Computed values

PET-OMAD-S (machine-learned potential) gives As₅C₂Nb₆W (P3m1, No. 156) a minimum optical phonon frequency ω_min at the Γ point (imaginary modes negative) of 53.43 cm^-1.